DFT results

rhombohedral MoTaN (space group R3m) by MACE-MPA-0 (machine-learned potential) → shear modulus (VRH average) 50.98 GPa, Young's modulus E in the Hill approximation 143.2 GPa, elastic stiffness constant C11 344.8 GPa, elastic stiffness constant C12 197.3 GPa, elastic stiffness constant C13 200.4 GPa, elastic stiffness constant C33 368.7 GPa
orthorhombic ZrZn2Ge2 (space group Cmcm), (001) face, 5.7 Å thick film by HSE06 → E_vac − EF 4.5 eV
triclinic Ga2Rh4Mg5 (space group P-1), (001) face, 22.4 Å thick film by r2SCAN → average nearest-neighbor distance 2.553 Å, z_max − z_min of the slab's atomic positions 21.11 Å, shortest interatomic distance 2.387 Å
monoclinic KGeF3 (space group P2_1/m), neutral F vacancy (VF) (4-fold site), 30 atoms/cell by PBEsol → mean outward relaxation of the nearest neighbours around the defect 0.334 Å, largest displacement magnitude among host-lattice atoms 0.668 Å
rhombohedral Ti3Hf4C3N4 (space group R3m), substitutional B impurity at the C site (BC) (site 3 of 3), doped with 16.7% boron by rMS-RPBEl → density of states within about 0.4 eV of the Fermi energy 0.300 states/eV per atom
tetragonal Sn2GeSi (space group I-42d), neutral Ge-on-Sn antisite (GeSn), 32 atoms per supercell, pure elements as reference by LAK (remark: doubtful: it includes the strain energy of another functional's geometry) → formation enthalpy -0.2 eV
orthorhombic AgYBaS2Se (space group Cmcm), substitutional Sb impurity at the Se site (SbSe), site fraction 1/6 by LMBJ → total spin magnetic moment of the cell 1 μB, largest atomic spin magnetic moment 0.234 μB
ScSb5Se6Te3 (space group Cm) by PET-OMAD-S+D3(BJ) (machine-learned potential) → atomic volume 26 A^3/atom
tetragonal manganese mononitride (space group I4/m), (110) face, 10.5 Å thick film by r2SCAN → average nearest-neighbor distance 1.780 Å, z_max − z_min of the slab's atomic positions 8.797 Å, shortest interatomic distance 1.747 Å
InB2P2As (space group P3m1) by r2SCAN → lattice constant a 3.549 Å, unit-cell parameter c 9.097 Å
ZrTi2SnS8 (space group P3m1), neutral Sn-on-S antisite (site 1 of 8), 36-atom cell by GAM → calculated largest gap near EF 0.564 eV, calculated energy gap between occupied and unoccupied states 0.000 eV
trigonal CuNiSb2 (space group P-3m1), (11-20) face, 4.0 Å thick film by PBEsol → density of states within about 0.2 eV of the Fermi energy 0.473 states/eV per atom
monoclinic Zn6S5Te (space group C2), (100) face, 17.4 Å thick film by HSE06 → surface energy γ 0.5 J/m^2
monoclinic ZrCu2Tl2S4 (space group C2/m) by PET-MAD-S 1.6 (machine-learned potential) → shear modulus (VRH average) 20.28 GPa, Young's modulus E in the Hill approximation 52.53 GPa, Voigt-Reuss-Hill Poisson ratio ν_VRH 0.295, polycrystalline longitudinal sound velocity 3.269 km/s, polycrystalline shear wave velocity 1.762 km/s, Debye temperature from elastic wave velocities 211.2 K
monoclinic SrBa2B2O6 (space group C2/m), neutral Ba interstitial (Ba_i), 33 atoms per supercell, pure elements as reference by r2SCAN+D4 (remark: doubtful: it includes the strain energy of another functional's geometry) → formation enthalpy 4.8 eV
monoclinic GaAuS2 (space group Cc), substitutional Ge impurity at the Ga site (GeGa), site fraction 1/8 by PBEsol → total spin magnetic moment of the cell 0.928 μB, largest atomic spin magnetic moment 0.149 μB
rhombohedral RhSb3Se8 (space group R-3m) by r2SCAN+D3(BJ) → formation enthalpy -0.3 eV/atom
tetragonal Hf5Te4 (space group I4/m), (110) face, 15.0 Å thick film by HSE06 (remark: doubtful: it includes the strain energy of another functional's geometry) → surface energy γ 0.5 J/m^2
triclinic Sn2CdZnAs3Sb (space group P1) by r2SCAN → atomic volume 28 A^3/atom
tetragonal PtCaSiGe2 (space group I4mm), substitutional La impurity at the Ca site (LaCa), doped with 20% lanthanum by r2SCAN → density of states within about 0.4 eV of the Fermi energy 0.297 states/eV per atom
monoclinic HPbSeBr (space group C2/m), neutral Se-on-Pb antisite (SePb), 24 atoms per supercell, pure elements as reference by LDA (remark: doubtful: it includes the strain energy of another functional's geometry) → formation enthalpy 1.6 eV
rhombohedral MoScO2 (space group R-3m), (10-10) face, 3.5 Å thick film by PBEsol → surface energy γ 1.5 J/m^2
Sc3Rh2PdGa3 (space group P31m), neutral Pd-on-Sc antisite, 27-atom cell by HSE06 → density of states within about 0.4 eV of the Fermi energy 0.447 states/eV per atom
trigonal Ge2SSe (space group P3m1), substitutional As impurity at the S site (AsS) (site 1 of 3), site fraction 1/12 by LDA (remark: doubtful: it includes the strain energy of another functional's geometry) → ΔE_sub 0.9 eV
orthorhombic Pd2ZrSi2 (space group Cmc2_1), (010) face, 5.6 Å thick film by PBEsol → surface energy γ 2.1 J/m^2
tetragonal Ti2ZrHfAs2 (space group I4mm) by PET-OMAD-S (machine-learned potential) (remark: without LO-TO splitting) → maximum zone-center phonon frequency (no LO-TO splitting) 331 1/cm
monoclinic Cd3SeTe2 (space group Cc), (010) face, 20.2 Å thick film by SOGGA (remark: doubtful: it includes the strain energy of another functional's geometry) → surface energy γ 0.3 J/m^2
tetragonal Bi2CaO6 (space group P4_2/mnm), neutral O vacancy (VO) (site 1 of 2), 36 atoms per supercell, pure elements as reference by PBEsol → formation enthalpy 1.2 eV
monoclinic Bi2CaO4 (space group C2/m), substitutional Zr impurity at the Bi site (ZrBi), site fraction 1/8 by vdW-DF2 (remark: doubtful: it includes the strain energy of another functional's geometry) → ΔE_sub -5.5 eV
Ta3Au2 (space group I4/mmm), (001) surface, 7.6 Å film by r2SCAN+SOC → density of states within about 0.2 eV of the Fermi energy 0.928 states/eV per atom
orthorhombic Al2In3N2P3 (space group Imm2), (010) face, 5.8 Å thick film by HSE06 → surface energy γ 1.0 J/m^2
delafossite CuAlO2 (space group R-3m), Ga substituting for Al, 1 in 7 by r2SCAN → ΔE_sub 3.2 eV